First-principles data

Calculations on a sheet of ZrTiSn2S8 (+4% biaxial strain in its plane) with PBE yield an average nearest-neighbor distance ⟨dNN⟩ of 2.544 angstrom, a vertical height h between the lowest and highest atoms of 2.844 angstrom, a min. S–1NN distance of 2.483 angstrom and a longest S bond length in the first coordination shell of 2.675 angstrom.

With GFN1-xTB (tight binding), we obtain for a 2D sheet of PtS2 an electron effective mass of 0.73 m0.

With SevenNet-l3i5 (machine-learned potential), we obtain for YScAl2O6 (Imm2) a ΔEf of -3.2 eV/atom.

With PBE, we obtain for Ta4Nb3C7 (R-3m) ((0001)-plane biaxial strain: +1%) a volume of 11 Å³ per atom.

With r2SCAN, we obtain for EuSrO2 (Pm) (remark: doubtful: it includes the strain energy of another functional's geometry) a configurational energy (P2/m ordering taken as zero) of -2.915 meV atom⁻¹.

Calculations on CsKCr4As4 (C2/m) (2 GPa) with LDA yield a density of states within about 0.2 eV of the Fermi energy of 0.321 states/eV per atom.

Experiment gives MgO (Fm-3m) a = 4.213 Å (bulk) and a density of 3.6 g/cm³ (periclase, specific gravity). Calculations on periclase (MgO) with r2SCAN yield a unit cell dimension a of 4.195 angstrom, a calculated density of 3.627 g/cm³ and an average nearest-neighbor distance ⟨dNN⟩ of 2.097 angstrom.

With PBE, we obtain for HgHfNSb (P3m1) (same cell size and shape as HgTiNSb) (remark: doubtful) a density of states within about 0.2 eV of the Fermi energy of 0.158 states/eV per atom.